## β-Si3N4 in P6_3/m, neutral point defect V_N (site 2 of 2), 28-atom cell
LDA results
average displacement of first-nearest-neighbor atoms away from the defect site: -0.105 Å
displacement d_max of the most displaced host atom: 0.214 Å